## amorphous HfO2 with 6.7 OH/nm², reaction C4H4N* + H2O → pyrrole + OH* at a full inhibitor layer of pyrrole (bound by pyrrole + OH* → C4H4N* + H2O; 3.3 per nm²), A = 1.19 nm² per cell
rev-vdW-DF2//r2SCAN+rVV10 results
remark: r2SCAN+rVV10 missed its lab check on layers' densities and losses; a higher saddle may lie on the way; one patch of a glass that a learned potential made
activation barrier (from the adsorbed state): 0.64 eV
transition-state energy (relative to the separated reactants): -0.29 eV

## TiO2 with a rutile-type crystal structure, (110) film clamped to the lattice of RuO2, space group Cmm2, the ideal rutile cell's axes a ≤ b, single domain at 0 K and fixed strain
DFT-LDA results
remark: the same calculation in r2SCAN+rVV10 missed its lab check; the cell is polar, so this may be a frozen ferroelectric's response; undoped rutile TiO2 comes out much too soft
lowest principal static permittivity: 93.3
middle principal static permittivity: 104
highest principal static permittivity: 159

## V_O + N near the interface of a-SiO2 on a-InGaZnO4 (model 2), 0.5 Å into the a-SiO2 from interface 2
HSE06 hybrid DFT results
remark: one site in one model; not checked against measurements
binding energy (positive if bound) relative to a free N atom (charge +1 before and after): 4.52 eV

## WSi2 (I4/mmm), C11b structure, in tension along [001], other stresses relaxed
RPBE results
remark: past the first instability in r2SCAN
true tensile stress (at 10% tensile strain): 29.7 GPa
true tensile stress (at 12.5% tensile strain): 32.3 GPa
true tensile stress (at 15% tensile strain): 33.5 GPa
true tensile stress (at 17.5% tensile strain): 34.1 GPa
true tensile stress (at 20% tensile strain): 33.4 GPa
true tensile stress (at 22.5% tensile strain): 32.4 GPa

## low-density amorphous structure of InGaZnO4 at 5.24 grams per cubic centimetre, Ga atom (bonded to 4 O; 2.34 Å from the defect) at interstitial H (charge +1; as a hydroxyl; nearest metals Ga at 2.3 Å, Zn at 2.5 Å, In at 2.6 Å, Ga at 2.8 Å and Zn at 3.4 Å)
HSE06 on r2SCAN geometries results
remark: such values missed their lab check; a learned potential made the glass; includes a lasting rearrangement of the glass
quadrupole coupling C_Q of ⁷¹Ga: -12.5 MHz

## free-standing cubic (P-43m) ZrO2(111) slab with 5 cation layers, in-plane lattice relaxed, with areas as cut, bare, held to its symmetry
LDA on r2SCAN+rVV10 geometries results
remark: not checked against measurements; keeps its phase only while its symmetry is held
surface energy (mean of both faces): 1.13 J/m²
energy relative to the bulk monoclinic (P21/c) phase: 382.9 meV per cation
magnitude of the difference between its faces' vacuum levels: 0.09 eV

## Al-doped rutile TiO2 with 2 Al replacing Ti and 1 O vacancy per 8 formula units, lowest arrangement found, (110) film strained 50% of the way to the lattice of IrO2, space group Cm, the ideal rutile cell's axes a ≤ b, single domain at 0 K and fixed strain
r2SCAN+rVV10 with PBEsol's Born charges and ε∞ results
remark: this method missed its lab check; undoped rutile TiO2 comes out much too soft
mean static permittivity: 50.7
static permittivity normal to the film: 32.7
static permittivity along a: 32.6
static permittivity along b: 32.6
static permittivity along c: 87.0

## adsorbate-free α-Al2O3(0001), ordered monolayer of the sulfonic acid C10H5F17O3S (R-SO3H → RSO3* + H*, R = 1H,1H,2H,2H-perfluorodecyl, H* on a surface anion), 2.04 molecules/nm², 2 per cell
r2SCAN+rVV10 on rev-vdW-DF2 geometries results
remark: this kind of calculation missed its lab check; such changes were mostly too negative; a surface atom has sunk, which raises the work function, and another form may be as low
change in work function on coating (the step in the vacuum level, with no band bending): 0.81 eV

## first transition state in the aqueous cleavage of the Si-N bond of Si(OSi(OH)3)(OH)2-NHSiH3 (a cluster model of nitride with silica on it) by HF2⁻, 3 further explicit waters, etchant at 1 mol/L, associative path; at this point: Si-F forms
ωB97M-V/SMD//B3LYP-D4 results
Si-N Wiberg bond order (bond to the leaving group): 0.78
intrinsic atomic orbital charge on the central Si: 1.88 e
intrinsic atomic orbital charge on the leaving N: -1.19 e
Si-F Wiberg bond order (forming bond): 0.15

## gas-phase DEA channel HfF4(py) + e⁻ → F⁻ + HfF3(py), py: pyridine
r2SCAN-D4//ωB97X-D3(BJ) results
remark: not checked against measurements
thermochemical threshold energy at 0 K: 3.17 eV

## gas-phase reaction NbF3 → NbF2 + F
a collision-limit estimate on PBE0-D3(BJ) results
remark: not checked against measurements; a ground state's spin is unsure
log10 of an upper bound on the high-pressure rate constant in s⁻¹ (200 °C): -43.5
log10 of an upper bound on the high-pressure rate constant in s⁻¹ (300 °C): -33.1
log10 of an upper bound on the high-pressure rate constant in s⁻¹ (400 °C): -25.8

## anatase TiO2 (I41/amd), vacancy of Ti, charge -1, spin 1/2, about Cs symmetry
PBEsol on HSE06 geometries results
remark: this charge is never the stable one; the state is in doubt
net spin on all the O atoms: 1.01 electrons
net spin on all the Ti atoms: -0.01 electrons

## amorphous In-Ga-Zn oxide (In:Ga:Zn = 1:1:2), Ga atom (bonded to 4 O; 3.43 Å from the defect) at an O vacancy (charge +2; the missing O was bonded to 1 In and 2 Ga; nearest metals In at 2.2 Å, Ga at 3.0 Å, Ga at 3.0 Å, Zn at 3.1 Å and Ga at 3.4 Å)
r2SCAN meta-GGA results
remark: not checked against measurements; a learned potential made the glass; without the cell's charged background, about 0.2 eV higher per unit of positive charge; with the core hole its sign may differ
initial-state Ga 1s binding-energy shift (relative to its element's mean in the defect-free film): -0.02 eV
initial-state Ga 1s binding-energy shift (relative to the same atom without the defect): 0.04 eV

## gas-phase dissociation iPr-fmd → (CH3)2CHNCNCH(CH3)2 + H, parent molecule: the neutral radical of the N,N'-diisopropylformamidinato ligand
PBE0-D3(BJ)//ωB97X-D3(BJ) results
remark: not checked against measurements
bond dissociation energy at 0 K: 1.46 eV

## TaCr2 (P63/mmc, #194), after r2SCAN structural relaxation
PBEsol + Boltzmann transport with a constant mean free path results
remark: the same calculation in r2SCAN missed its lab check; the mean Hall coefficient's sign depends on the scattering that is assumed
ordinary weak-field Hall coefficient at 295 K (negative if electron-like) (field along a): -0.380 ×10⁻¹⁰ m³/C
ordinary weak-field Hall coefficient at 295 K (negative if electron-like) (field along c): 0.638 ×10⁻¹⁰ m³/C
ordinary weak-field Hall coefficient at 295 K (negative if electron-like) (averaged over directions): -0.041 ×10⁻¹⁰ m³/C

## gas-phase DEA reaction CFClI2 + e⁻ → CFI2 + Cl⁻
ωB97M-V//ωB97X-D3(BJ) results
remark: not checked against measurements
thermochemical threshold energy at 0 K: -0.42 eV

## aluminium nitride, germanium-for-aluminum substitution, charge 0, spin 1/2, about Cs symmetry, nucleus: Al with 4 N at 1.86 to 1.89 Å, 3.2 Å from the atom with the most spin
DD-PBE0 on HSE06 geometries results
remark: this charge is never the stable one
quadrupole coupling eQVzz/h of ²⁷Al: 1.71 MHz
net spin on the atom (in its Voronoi cell): 0.015 electrons

## CuAl2 (I4/mcm), interstitial Cl, under 1 bar of Cl2, if no compound forms
r2SCAN meta-GGA results
remark: not checked against measurements
log10 of the solubility in Cl atoms per host atom (100 °C): -21.5
log10 of the solubility in Cl atoms per host atom (400 °C): -14.1
log10 of the solubility in Cl atoms per host atom (800 °C): -10.6

## single Si adatom on bare Si(100), with buckled dimers (p(2×2))
DFT (PBEsol) results
remark: the same calculation in r2SCAN+rVV10 missed its lab check on barriers; probably depends on the cell's size
hopping diffusion barrier in the easiest direction: 0.483 eV
hopping diffusion barrier in the second easiest direction: 1.144 eV

## Cl-atom loss on electron ionization of gaseous SiHCl2I (products: SiHClI⁺ + Cl + 2 e⁻)
CCSD(T)//ωB97X-D3(BJ) results
remark: not checked against measurements
thermochemical threshold energy at 0 K: 12.12 eV

## F⁻ attack on a GeH2(SiH3)-OH cluster representing SiGe with Ge–O bond rupture in aqueous medium, associative pathway, 3 additional explicit waters, etchant concentration 1 mol/L
PBE0-D3(BJ)/SMD//B3LYP-D4 results
remark: this method missed its lab check; rough, as its top isn't a saddle
Gibbs energy barrier at 25 °C (largest rise from the reactants or any minimum reached first): 82.3 kJ/mol
log10 of the Eyring rate per bond in s⁻¹ (25 °C, 1 mol/L of etchant): -1.6

## gas-phase reaction HfCp2Cl2 + Si(OH)(NH2)3 → Hf(OSi(NH2)3)CpCl2 + CpH, second reactant: a molecular model of a silanol on nitride; surface modeled: silicon nitride
transition-state theory with Eckart tunneling on PBE0-D3(BJ)//ωB97X-D3(BJ) results
remark: not checked against measurements; another of the model's groups binds in the highest saddle, which may lie too low
log10 of the rate constant in cm³ molecule⁻¹ s⁻¹ (100 °C, high-pressure limit): -21.3
log10 of the rate constant in cm³ molecule⁻¹ s⁻¹ (200 °C, high-pressure limit): -20.5
log10 of the rate constant in cm³ molecule⁻¹ s⁻¹ (300 °C, high-pressure limit): -19.9
log10 of the rate constant in cm³ molecule⁻¹ s⁻¹ (400 °C, high-pressure limit): -19.5

## loss of neutral SH on electron ionization of gas-phase Sc(SH) to leave Sc⁺ and 2 free electrons
B2GP-PLYP-D3(BJ)//ωB97X-D3(BJ) results
remark: not checked against measurements; a ground state's spin is unsure
thermochemical threshold energy at 0 K: 9.63 eV

## 4H-SiC(0001), with one H on each top Si atom, surface area of 0.98 nm² per cell
r2SCAN+rVV10 results
remark: on the hexagonally stacked one of this polytype's two terraces
highest occupied level of the slab's upper half (relative to vacuum): -6.39 eV
lowest unoccupied level of the slab's upper half (relative to vacuum): -3.29 eV